bare Cu(110), HfCl4 adsorbed on a full inhibitor layer of (dimethylamino)trimethylsilane (bound by SiMe3(NMe2) → SiC5H14N* + ½ H2; 1.9 per nm²), less one molecule per cell,, 1.08 nm² cell / r2SCAN+rVV10 (remark: the inhibitors move aside, over an unknown barrier) / minimum interatomic distance between Hf of the adsorbed molecule and Cu of the substrate surface 2.71 Å / z-position of the precursor Hf relative to the top heavy atom of the undisturbed layer -2.9 Å / adsorbate net charge from Bader analysis -0.52 e